According to HSE06, interstitial H near the a-La<sub>2</sub>O<sub>3</sub>/a-SiO<sub>2</sub> interface (d = 1.6 Å from interface 1 into a-La<sub>2</sub>O<sub>3</sub>, first shell: 1 La / 1 O (charge +1), 3 La (charge -1)) (remark: one site in one model; its depth differs with its charge) has a net spin moment (charge state -1) of 0.00 μB, a length of the H atom's shortest bond, to La (charge state -1) of 2.338 Å and an intrinsic atomic orbital (IAO) charge of the H atom (charge state -1) of -0.27 e.
At the HSE06 level, an O vacancy near the interface of a nitrided SiO<sub>2</sub> film on Si(110) (3.4 Å from interface 1 in a-SiO<sub>2</sub>, coordinated by 2 Si) (remark: one site in one model) shows a net spin moment (charge state +1) of 1 μB, a shortest distance across the vacancy, Si-Si (charge state +1) of 4.79 Å and a largest Hirshfeld spin of one atom, on Si (charge state +1) of 0.63 μB.